First-principles data

| formula | symmetry | case | theory | result |
|---|---|---|---|---|
| SrCaSnN | Cmcm | 119Sn Mössbauer spectrum | r2SCAN | isomeric shift of Sn referred to CaSnO3 or SnO2 2.27 mm/s; ΔEQ(Sn) 0.73 mm/s; Vzz(Sn) -8.03 ×10²¹ V/m²; η of the EFG at Sn 0.79 |
| orthorhombic Pt3NiV2 | Pmm2 | - | r2SCAN | mean atomic volume 13.7 Å³/atom |
| tetragonal InZr4Ge | P4/mcc | - | r2SCAN | bulk modulus K 112 GPa |
| CuFeAu2O6 | C2/c | - | r2SCAN+U shifted to the HSE06 gap | n (E ∥ b, λ = 589 nm) 3.46; n (λ = 589 nm, E at 38° to a) 3.71; RI at 589 nm (38° from the c axis) 3.90 |
| rhombohedral CaPbB2O6 | R-3 | - | r2SCAN | O quadrupolar coupling constant CQ (absolute value) 4.79 MHz; highest O NQR frequency 1.27 MHz |
| tetragonal Pt3RhMg2Si4 | P-4m2 | - | r2SCAN | mean atomic volume 16.0 Å³/atom |
| orthorhombic CuNi3 | Pmmm | - | r2SCAN | shear modulus 86.2 GPa; elastic modulus (E) 227 GPa; Poisson's ratio σ 0.31; mass per unit volume 9.28 g cm⁻³; bulk modulus of elasticity 203 GPa; universal anisotropy index (5G_V/GR + KV/KR − 6) 1.2 |
| hexagonal CmCd3P3 | P63/mmc | - | r2SCAN | ⟨V_Bader⟩(Cm) 20.4 Å^3; average QTAIM atomic volume of Cd 21.3 Å^3; average QTAIM atomic volume of P 26.9 Å^3 |
| monoclinic Co3Yb2O8 | C2 | - | r2SCAN+U | electron density-of-states effective mass 34 m_0; conduction-band effective DOS at 300 K 4.9e+21 cm^-3; energy difference from the first conduction band to the next with the same spin 0.00 eV; opposite-spin CB edge relative to the overall CB minimum 1.03 eV; effective mass of a hole (m*h) 5.9 m_0; m*_DOS,h 6.6 m_0 |
| orthorhombic AlAuLa | Pnma | - | r2SCAN | reflectance at a wavelength of 450 nm 52 %; reflectance at a wavelength of 550 nm 55 %; reflectance at a wavelength of 633 nm 53 %; reflectance at a wavelength of 650 nm 52 % |
| SrMgBr4 | P2/m | - | r2SCAN+rVV10 shifted to the HSE06 gap | lowest photon energy with direct absorption coefficient α_dir ≥ 1 μm⁻¹ 5.08 eV; calculated absorption onset energy minus bandgap 0.22 eV; lowest photon energy with direct absorption coefficient α_dir ≥ 10 μm⁻¹ 6.21 eV; direct absorption coefficient at 589 nm 0.00 per μm; η_max of an ideal 0.5 μm thick solar cell (direct transitions only) 0.0 % |
| monoclinic Y6Si2Se3S | C2/m | - | r2SCAN | enthalpy of formation -1.77 eV/atom |
| KLaAu2Sb2 | P-3m1 | - | r2SCAN+rVV10 | DOS at the Fermi level (SOC included) 0.15 per eV per atom |
| monoclinic Mo2TiBa3O9 | C2 | - | r2SCAN+U | stiffness matrix element C11 309 GPa; stiffness matrix element C12 101 GPa; stiffness matrix element C13 107 GPa; stiffness matrix element C22 293 GPa; stiffness matrix element C23 104 GPa; stiffness matrix element C33 301 GPa |
| C8H2Ag5N5O9 | P-1 | - | r2SCAN+rVV10 shifted to the HSE06 gap | refractive index n at 50° from [010] (λ = 589 nm) 1.95; n (λ = 589 nm, E at 24° to a) 2.16; RI at 589 nm (45° from the c axis) 2.57 |
| monoclinic Zn2Ru2Y2C | C2/m | - | r2SCAN | average interband ε₂ between 800 and 2500 nm 33 |